crystal	system	method	remark	result
aqueous oxidation of the Si-Ge bond of Si(OH)2-Ge on an edge of a ten-atom cage cut from silicon and capped with H, as on a (100) face, with Si elsewhere (a cluster model of SiGe) by HO2⁻	reactants plus 3 explicit H2O, etchant conc. 1 M, multistep oxidative route	ωB97M-V/C-PCM//B3LYP-D4	this method missed its lab check; ωB97M-V's barriers for Ge and SiGe are far above those from measured etch rates	Δ‡G at 25 °C (greatest increase from the reactants or any preceding local minimum) 34.8 kJ mol⁻¹; log10 of the pseudo-first-order Eyring rate constant per bond in s⁻¹ at 25 °C and 1 mol/L etchant 6.7
Hf-N bond breaking by aqueous HF etchant on surface-oxidized Hf nitride (surface cluster model Hf(OH)$_3$-NHHf(OH)$_3$)	plus 3 explicit H2O, etchant conc. 1 M, route beginning with attachment of the incoming group to the metal	PBE0-D3(BJ)/SMD//B3LYP-D4	this method missed its lab check; the metal has fewer neighbors than in many solids, so may react far more easily than its film; the metal may hold too few waters; ωB97M-V's barriers on metals are below measured ones; forms with a further bridge, which can be much lower, were left out	Δ‡G at 25 °C (greatest increase from the reactants or any preceding local minimum) 57.3 kJ mol⁻¹; log10 of the pseudo-first-order Eyring rate constant per bond in s⁻¹ at 25 °C and 1 mol/L etchant 2.7
Si–Si bond cleavage in the silicon cluster model SiH$_3$-SiH$_3$ by HF$_2$⁻ in aqueous solution	associative pathway, 4 additional explicit waters, etchant concentration 1 mol/L	DLPNO-CCSD(T)/CBS//B3LYP-D4 plus ωB97M-V/SMD solvation	this method missed its lab check	Δ‡G at 25 °C (greatest increase from the reactants or any preceding local minimum) 110.6 kJ mol⁻¹; log10 of the pseudo-first-order Eyring rate constant per bond in s⁻¹ at 25 °C and 1 mol/L etchant -6.6
water-induced Ge–Ge bond scission in the Ge(OH)$_2$F-GeH$_3$ cluster model of germanium in aqueous solution	model with 3 extra explicit waters, reacting associatively in pure water	r2SCAN-D4/SMD//B3LYP-D4	this method missed its lab check; ωB97M-V's barriers for Ge and SiGe are far above those from measured etch rates	Δ‡G at 25 °C (greatest increase from the reactants or any preceding local minimum) 149.1 kJ mol⁻¹; common logarithm of the transition-state theory (TST) rate per bond per second in pure water at 25 °C -13.3
aqueous cleavage of the Ti-N bond of Ti(OOH)(OH)2-NHTi(OH)3 (a cluster model of titanium nitride in peroxide) by HF with H3O⁺	reactants plus 3 explicit H2O, preformed etchant complex conc. 1 M, incoming group attaches to the metal first	ωB97M-V/SMD//B3LYP-D4	this method missed its lab check; the metal has fewer neighbors than in many solids, so may react far more easily than its film; the metal may hold too few waters; ωB97M-V's barriers on metals are below measured ones; forms with a further bridge, which can be much lower, were left out	Δ‡G at 25 °C (greatest increase from the reactants or any preceding local minimum) 31.9 kJ mol⁻¹; log10 k (Eyring, per bond, k in s⁻¹, 25 °C, 1 M preassociated etchant) 7.2
the aqueous cleavage of the In-O bond of In(OH)2(H2O)-OIn(OH)2(H2O) (a cluster model of In2O3) by water (helped by NH3)	3 further explicit waters, etchant at 1 mol/L, hydrolysis	PBE0-D3(BJ)/SMD//B3LYP-D4	this method missed its lab check; rough, as its top isn't a saddle; the metal has fewer neighbors than in many solids, so may react far more easily than its film; the metal may hold too few waters; ωB97M-V's barriers on metals are below measured ones; forms with a further bridge, which can be much lower, were left out	Δ‡G at 25 °C (greatest increase from the reactants or any preceding local minimum) 29.5 kJ mol⁻¹; log10 of the pseudo-first-order Eyring rate constant per bond in s⁻¹ at 25 °C and 1 mol/L etchant 7.6
the aqueous cleavage of the Si-N bond of Si(NH2)2(OH)-NHSiH3 (a cluster model of silicon nitride) by HF2⁻	no further explicit waters, etchant at 1 mol/L, an alternative to the lowest path found, associative path	DLPNO-CCSD(T)/CBS//B3LYP-D4 plus ωB97M-V/SMD solvation	this method missed its lab check; with so few waters the barrier may be far off; ωB97M-V's Si-N barriers are far below those from measured etch rates	Δ‡G at 25 °C (greatest increase from the reactants or any preceding local minimum) 96.7 kJ mol⁻¹
the aqueous cleavage of the Si-Si bond of Si(OH)3-SiH2CH3 (a cluster model of carbon-doped silicon) by HF	3 further explicit waters, etchant at 1 mol/L, associative path	ωB97M-V/C-PCM//B3LYP-D4	this method missed its lab check	Δ‡G at 25 °C (greatest increase from the reactants or any preceding local minimum) 111.0 kJ mol⁻¹; log10 of the pseudo-first-order Eyring rate constant per bond in s⁻¹ at 25 °C and 1 mol/L etchant -6.6
the aqueous cleavage of the Si-Ge bond of Si(GeH3)(OH)2-GeH3 (a cluster model of SiGe) by HF2⁻	4 further explicit waters, etchant at 1 mol/L, associative path	r2SCAN-D4/SMD//B3LYP-D4	this method missed its lab check; ωB97M-V's barriers for Ge and SiGe are far above those from measured etch rates	Δ‡G at 25 °C (greatest increase from the reactants or any preceding local minimum) 36.8 kJ mol⁻¹; log10 of the pseudo-first-order Eyring rate constant per bond in s⁻¹ at 25 °C and 1 mol/L etchant 6.3
H$_3$PO$_4$ attack on cluster-modeled low-k organosilicate (Si(CH$_3$)(OH)$_2$-OSiH$_3$) in water with Si-O bond rupture	associative pathway, 4 additional explicit waters, etchant concentration 1 mol/L	LC-ωPBE-D3(BJ)/SMD//B3LYP-D4	this method missed its lab check	Δ‡G at 25 °C (greatest increase from the reactants or any preceding local minimum) 74.9 kJ mol⁻¹; log10 of the pseudo-first-order Eyring rate constant per bond in s⁻¹ at 25 °C and 1 mol/L etchant -0.3
HF attack on cluster-modeled low-k organosilicate (Si(CH$_3$)(OH)$_2$-CH$_3$) in water with Si-C bond rupture	3 additional explicit waters, 1 M etchant, alternative (not the lowest) path, dissociative mechanism	PBE0-D3(BJ)/SMD//B3LYP-D4	this method missed its lab check; rough, as a constrained structure stands in for a saddle	Δ‡G at 25 °C (greatest increase from the reactants or any preceding local minimum) 160.3 kJ mol⁻¹
In-N bond breaking by H2O in the water-solvated InCl$_2$(H$_2$O)-NHIn(OH)$_2$(H$_2$O) cluster model of InN	neat H₂O, hydrolytic route, 3 added explicit H₂O	r2SCAN-D4/SMD//B3LYP-D4	this method missed its lab check; the metal has fewer neighbors than in many solids, so may react far more easily than its film; the metal may hold too few waters; ωB97M-V's barriers on metals are below measured ones; forms with a further bridge, which can be much lower, were left out	Δ‡G at 25 °C (greatest increase from the reactants or any preceding local minimum) 59.5 kJ mol⁻¹; common logarithm of the transition-state theory (TST) rate per bond per second in pure water at 25 °C 2.4
Si-N bond breaking by H2O in the water-solvated Si(NH$_2$)$_3$-N(CH$_3$)SiH$_3$ cluster model of SiCN	associative mechanism in pure water, 3 extra explicit H2O, alternative to the lowest-energy path found	ωB97M-V/SMD//B3LYP-D4	this method missed its lab check; ωB97M-V's Si-N barriers are far below those from measured etch rates	Δ‡G at 25 °C (greatest increase from the reactants or any preceding local minimum) 88.3 kJ mol⁻¹
aqueous cleavage of the Si-O bond of Si(OH)-O at a corner of the cube Si8O12, whose other corners bear H (a cluster model of SiO2) by HF with H3O⁺	1 M pre-complexed etchant, +3 explicit H2O, associative route	r2SCAN-D4/SMD//B3LYP-D4	this method missed its lab check	Δ‡G at 25 °C (greatest increase from the reactants or any preceding local minimum) 72.7 kJ mol⁻¹; log10 k (Eyring, per bond, k in s⁻¹, 25 °C, 1 M preassociated etchant) 0.1
NH$_4$⁺-assisted cleavage by F⁻ of the Si–Ge bond in a SiH$_2$(GeH$_3$)-GeH$_3$ cluster representing SiGe in water	extra explicit H2O: 3, etchant: 1 mol/L, preassociated, mechanism: associative, path: alternative to lowest found	LC-ωPBE-D3(BJ)/SMD//B3LYP-D4	this method missed its lab check; rough, as a constrained structure stands in for a saddle; ωB97M-V's barriers for Ge and SiGe are far above those from measured etch rates	Δ‡G at 25 °C (greatest increase from the reactants or any preceding local minimum) 113.8 kJ mol⁻¹
acid hydrolysis of the Al–O bond in the Al₂O₃ cluster model AlCl₂(H₂O)-OAl(OH)₂(H₂O) by aqueous H₃O⁺	3 further explicit waters, etchant at 1 mol/L, hydrolysis	r2SCAN-D4/SMD//B3LYP-D4	this method missed its lab check; the metal has fewer neighbors than in many solids, so may react far more easily than its film; the metal may hold too few waters; ωB97M-V's barriers on metals are below measured ones; forms with a further bridge, which can be much lower, were left out	Δ‡G at 25 °C (greatest increase from the reactants or any preceding local minimum) 31.7 kJ mol⁻¹; log10 of the pseudo-first-order Eyring rate constant per bond in s⁻¹ at 25 °C and 1 mol/L etchant 7.2
wet chemical oxidation of the In-P bond in InP (cluster model InCl$_2$(H$_2$O)-PH$_2$) by aqueous Br$_2$	reactants plus 3 explicit H2O, etchant conc. 1 M, multistep oxidative route	r2SCAN-D4/SMD//B3LYP-D4	this method missed its lab check; rough, as its top isn't a saddle; the metal has fewer neighbors than in many solids, so may react far more easily than its film; the metal may hold too few waters; ωB97M-V's barriers on metals are below measured ones	Δ‡G at 25 °C (greatest increase from the reactants or any preceding local minimum) 21.3 kJ mol⁻¹; log10 of the pseudo-first-order Eyring rate constant per bond in s⁻¹ at 25 °C and 1 mol/L etchant 9.1
V-O bond breaking by H2O in the water-solvated VO(OH)$_2$-OVO(OH)$_2$ cluster model of V$_2$O$_5$	neat H₂O, hydrolytic route, 3 added explicit H₂O	r2SCAN-D4/SMD//B3LYP-D4	this method missed its lab check; the metal has fewer neighbors than in many solids, so may react far more easily than its film; the metal may hold too few waters; ωB97M-V's barriers on metals are below measured ones; forms with a further bridge, which can be much lower, were left out	Δ‡G at 25 °C (greatest increase from the reactants or any preceding local minimum) 48.3 kJ mol⁻¹; common logarithm of the transition-state theory (TST) rate per bond per second in pure water at 25 °C 4.3
aqueous cleavage of the Si-N bond of Si(OH)₃-NHSi(OH)₃ (a cluster model of silicon nitride) by the HO₂⁻ anion with its O-O bond intact	3 further explicit waters, etchant at 1 mol/L, associative path	ωB97M-V/SMD//B3LYP-D4	this method missed its lab check; ωB97M-V's Si-N barriers are far below those from measured etch rates	Δ‡G at 25 °C (greatest increase from the reactants or any preceding local minimum) 49.3 kJ mol⁻¹; log10 of the pseudo-first-order Eyring rate constant per bond in s⁻¹ at 25 °C and 1 mol/L etchant 4.2; per-bond log_10(k$_{TST}$/L mol⁻¹ s⁻¹) at 25 °C in the dilute limit 7.2
Si-C bond cleavage in aqueous solution at the corner SiH-CH$_2$ site of the otherwise H-capped Si$_4$(CH$_2$)$_6$ cage (model cluster for SiC) by HF$_2$⁻	3 additional explicit water molecules, 1 M etchant, direct pathway without adduct formation	LC-ωPBE-D3(BJ)/SMD//B3LYP-D4	this method missed its lab check	Δ‡G at 25 °C (greatest increase from the reactants or any preceding local minimum) 175.5 kJ mol⁻¹; log10 of the pseudo-first-order Eyring rate constant per bond in s⁻¹ at 25 °C and 1 mol/L etchant -17.9
aqueous cleavage of the Si-O bond of Si-OH at a bridgehead of the cage Si(OSiH2O)3SiH (a cluster model of SiO2) by water	model with 3 extra explicit waters, reacting associatively in pure water	ωB97M-V/C-PCM//B3LYP-D4	this method missed its lab check	Δ‡G at 25 °C (greatest increase from the reactants or any preceding local minimum) 97.0 kJ mol⁻¹; common logarithm of the transition-state theory (TST) rate per bond per second in pure water at 25 °C -4.2
the aqueous oxidation of the Si-Si bond of Si(SiH3)(OH)2-SiH3 (a cluster model of silicon) by H2O2	1 further explicit water, etchant at 1 mol/L, an alternative to the lowest path found, one-step oxidation	PBE0-D3(BJ)/SMD//B3LYP-D4	this method missed its lab check	Δ‡G at 25 °C (greatest increase from the reactants or any preceding local minimum) 101.9 kJ mol⁻¹
the aqueous oxidation of the Si-Ge bond of Si(GeH3)(OH)F-GeH3 (a cluster model of SiGe) by HO2⁻	3 further explicit waters, etchant at 1 mol/L, an alternative to the lowest path found, multistep oxidation	ωB97M-V/C-PCM//B3LYP-D4	this method missed its lab check; rough, as a constrained structure stands in for a saddle; ωB97M-V's barriers for Ge and SiGe are far above those from measured etch rates	Δ‡G at 25 °C (greatest increase from the reactants or any preceding local minimum) 48.6 kJ mol⁻¹
the aqueous cleavage of the Si-N bond of SiF3-NHSiH3 (a cluster model of silicon nitride) by H3PO4	1 further explicit water, etchant at 1 mol/L, an alternative to the lowest path found, associative path	ωB97M-V/SMD//B3LYP-D4	this method missed its lab check; ωB97M-V's Si-N barriers are far below those from measured etch rates	Δ‡G at 25 °C (greatest increase from the reactants or any preceding local minimum) 51.9 kJ mol⁻¹